Calculations on Mg15Hf16ZrN32 (space group P-4m2) with r²SCAN yield a ΔEf of -1.7 eV/atom.
Calculations on GeSiB₅ (space group P2₁/c) with r²SCAN yield a volumetric mass density of 3.41 g cm⁻³, a decomposition energy (negative if stable) of 42 meV per atom and an atomisation energy per atom of 5.61 eV/atom.
With r²SCAN, we obtain for Pa₃YN₄ (space group P4/nmm) a ΔEf of -1.8 eV/atom.
Calculations on Li2MgCl4 (space group P4122) with r2SCAN+rVV10 yield an atomic volume of 20 Å3/atom.
With r²SCAN, we obtain for the (310) surface of Li4YbMg4 (space group I4/mmm) a surface energy γ of 0.7 J/m2.
With r2SCAN+U, we obtain for the (010) surface of CoVO4 (space group Cc) an E_ads(H) on an anion of -1.60 eV.
With r²SCAN, we obtain for CrB-type CaSi a net magnetization of 0.0 μB per atom.
Calculations on HgSrTe₂ (space group I4/mcm) with r2SCAN+rVV10 yield a shear modulus G of 23 GPa and an elastic modulus of 58 GPa.
With r2SCAN+rVV10, we obtain for Al₁₆Na₃Ge₂ (space group Cmmm) a net magnetization of 0.0 μB per atom.
With r²SCAN, we obtain for Au₂Ir₂RhSc (space group C2/m) a net magnetization of 0.0 μB per atom.
Calculations on AlRu₇Ti₆ (space group R3̄) with r²SCAN yield a B0 of 230 GPa.
Calculations on CeSr₂₃PoTe₇O₄₈ (space group P1̄) with r2SCANh (remark: with spin-orbit coupling) yield a decomposition energy (negative if stable) of 26 meV per atom.
Calculations on ZrScAs₂ (space group R3̄m) with r²SCAN yield a shear modulus G of 66 GPa and an elastic modulus of 165 GPa.
With r²SCAN, we obtain for Ti₄Ga₂O₉ (space group C2/c) (remark: the magnetic order is undecided) a largest atom-resolved magnetic moment of 0.46 Bohr magnetons, a μ0M of 0.00 T and a ferromagnetic stabilization energy relative to the lowest competing magnetic order of -1 meV per magnetic atom.
Calculations on AgAsS₂ (space group P1̄) with PBEsol yield a B0 of 25 GPa.
Calculations on Mo₃N₄ (space group R3̄m) with r²SCAN yield a ΔEf of -0.5 eV/atom.
With BEEF-vdW, we obtain for Al₃ZnGeN₅ (space group Cm) a net magnetization of 0.0 μB per atom.
Calculations on a SiO₂(100) slab (space group I4̄2d) with r2SCAN+rVV10 yield a surface energy γ of 1.5 J/m2. In the lab, SiO2 (amorphous, fused silica) shows a mean surface energy of 0.3 J/m² (approximate, solid-vapour).
Calculations on Ta₁₃C₁₂Sb₂ (space group P3̄m1) with r²SCAN yield a ΔEf of -0.6 eV/atom.
Calculations on the (11-21) surface of NdIrIn (space group P-62m) with RPBE yield a RPBE ΔE_ads(*C) of 2.47 eV.
Calculations on YAgCs₂Br₆ (space group I4/m) with r2SCAN+rVV10 yield a ΔEf of -1.8 eV/atom.
With r2SCAN+rVV10, we obtain for Th₂CsAs₃ (space group P3̄m1) a net magnetization of 0.0 μB per atom.
Calculations on ZnBaO₂ (space group P3₁21) with r²SCAN yield a hydrogenic donor binding energy of 40.75 meV, a donor Bohr radius of 13.0 Å and a total (electronic + ionic) dielectric constant ε0 for screening of a point charge of 13.6.
Calculations on the (110) surface of PdAg3 (space group Cmmm) (sites: 1) with RPA, on RPBE's structures yield an oxygen adsorption energy in the random phase approximation of 1.48 eV, an OH adsorption energy E_ads calculated within the random-phase approximation (RPA) of 0.48 eV and a RPA adsorption energy of O relative to that of OH of 1.00 eV.